First-principles data

compound; symmetry; case; method; volume [Å³ per atom]
Ir₀.₂₅Pt₀.₇₅Ge; Pnma, No. 62; chemically disordered alloy; r²SCAN; 16.1
Zr₄SiC₃; P6₃/mmc, No. 194; -; r²SCAN; 14.7
Y₀.₂₃₈Mg₀.₇₆₂NiSb; F4̄3m, No. 216; chemically disordered alloy; r²SCAN; 19.1
cubic AlP; -; -; r²SCAN; 20.6